vdW-DF2 gives rhombohedral Ta2CSn (space group R-3m) (remark: without LO-TO splitting) a highest Γ-point phonon frequency of 601 cm⁻¹. r2SCAN+SOC gives CsIn5Bi2 (space group P3m1) (remark: doubtful) a DOS within ~0.2 eV of EF of 0.530 states/eV per atom. Experimentally, unstrained AlN (P63mc) has an electronic permittivity of 4.6 and a refractive index of 2.043 (extrapolated to infinite wavelength). r2SCAN+D3(BJ) gives aluminium nitride (under +2.25% shear between [0001] and [11-20]) a softest optical mode frequency at q = 0 (negative if unstable) of 249.2 cm⁻¹, an average high-frequency dielectric constant of 4.189 and a polarization-averaged long-wavelength refractive index of 2.047. r²SCAN gives trigonal MgZn5S3Se3 (space group P3m1) (cell parameters taken from CdZn5S3Se3) a nearest-neighbor distance averaged over all atoms of 2.402 Å and a mean distance d_avg of the 4 nearest atoms from the Mg site of 2.448 Å. r²SCAN predicts that hexagonal Ta-Nb compound Ta4Nb3 (space group P6/mmm) has a formation energy per atom of 0.14 eV/atom. PBEsol predicts that Ca4TaNbN6 (space group C2) (remark: without LO-TO splitting) has a highest Γ-point phonon frequency of 760 cm⁻¹. LDA gives hexagonal tantalum aluminum boride (Ta2AlB) (space group P63/mmc) a DOS within ~0.2 eV of EF of 0.238 states/eV per atom. r²SCAN gives hexagonal Ta3CN2 (space group P-62m) an e-ph resistivity at 300 K (I ∥ ab) of 19.37 micro-ohm cm, a phonon-induced electrical resistivity in the c direction at 300 K of 52.94 micro-ohm cm, an EPC constant λ of 0.386 and an electron MFP at 300 K of 5.160 nm. SevenNet-l3i5 (machine-learned potential) predicts that HfZr2TiN2 (space group Pm) has a formation energy per atom of -1.27 eV/atom. PBEsol predicts that rhombohedral ordered In0.4Ga0.4Al0.2Sb (space group R3m) (remark: without LO-TO splitting) has a highest Γ-point phonon frequency of 311 cm⁻¹. LDA gives orthorhombic aluminium orthovanadate (space group Cmcm) (remark: doubtful) a CBM effective mass of 2.20 m0. r2SCAN+rVV10 predicts that monoclinic InMoO4F (space group C2/m) (-1.5% strain applied along the [001] axis) (remark: doubtful: it relaxed to a cell whose proportions differ from the given one's by over 8%) has a computed bandgap of 4.41 eV. EAM (force field) predicts that rhombohedral Cu-Al compound CuAl4 (space group R-3m) (remark: without LO-TO splitting) has a highest Γ-point phonon frequency of 293 cm⁻¹. PET-OMAD-S (machine-learned potential) gives tetragonal magnesium copper hafnium telluride (MgCu2HfTe4) (space group I-42m) (-3% (001) biaxial strain) an average volume per atom of 28.6 Å^3/atom. r²SCAN gives Mg2Au2Al (space group C2/m) a DOS within ~0.4 eV of EF of 0.274 states/eV per atom. PBEsol gives monoclinic W-Ni-Pd compound WNiPd3 (space group Cm) an isotropic aggregate VP of 5.216 km s⁻¹, a polycrystalline transverse sound velocity of 2.611 km s⁻¹ and a ΘD (elastic) of 363.5 K.